TiVC2 (space group R-3m, rhombohedral); GGA-PBE; DOS within ~0.2 eV of EF: 0.423 states/eV per atom; mean magnitude of the group velocity on the Fermi surface: 4.039 10⁵ m/s
SnBiSbTe4, neutral Sb monovacancy (V(Sb)) in a sheet, relative to the pure elements, supercell of 28 atoms; MACE-MPA-0 (machine-learned potential); E_form: 1.0 eV
molybdenum mononitride (MoN) (space group P6_3/mmc, hexagonal), (10-10) surface, thickness t = 4.9 Å; BLYP; DOS within ~0.2 eV of EF: 0.530 states/eV per atom
BiSb3Se2Te4, neutral Se monovacancy (V(Se)) (next to 1 Bi and 5 Sb) in a sheet, calculated in a cell of 20 atoms; HSEsol; IP: 4.7 eV
(11-20)-oriented ordered PbSe0.2Te0.8 surface (space group R-3m, rhombohedral), thickness t = 9.0 Å; GGA-PBEsol; electron affinity (EA): 3.9 eV
Cs3Mg3Br5Cl4 (space group P-1, triclinic); GGA-PBE; computed bandgap energy: 4.2 eV
GeSi2N4 (space group Cc, monoclinic), neutral Cu at an interstitial site (Cu(i)), relative to the pure elements, supercell of 28 atoms; PET-OMat-S (machine-learned potential); E_form: 5.8 eV
Zr2N2ClBr, sheet; HSEsol; computed largest energy gap near the Fermi level: 2.757 eV; computed gap between the highest occupied and lowest unoccupied levels: 2.757 eV
Pd2Co3NiO6 (space group C2/m, monoclinic); PET-OMat-S (machine-learned potential); lowest Γ-point phonon frequency excluding acoustic modes (imaginary reported as negative): 105.2 cm-1
GaAlO3 (space group P1, triclinic), neutral Ga monovacancy (V(Ga)) (6-fold site), calculated in a cell of 30 atoms; PBEsol+D3; total magnetic moment per cell: 3 μ_B; max. atomic spin moment ms: 0.507 μ_B
As2Sb2SeS2Te3 (space group P-1); PBE+D3(BJ); theoretical density: 5.811 g/cm3; average nearest-neighbor distance: 2.637 Å; unit cell dimension a: 7.981 Å; b: 8.005 Å; c-axis lattice parameter: 9.722 Å; average nearest-neighbor distance around S (CN = 3): 2.640 Å
2H-cadmium(II) iodide, sheet, 1L nanosheet; PET-OMAD-S+D3(BJ) (machine-learned potential); ΔHf: -0.8 eV atom⁻¹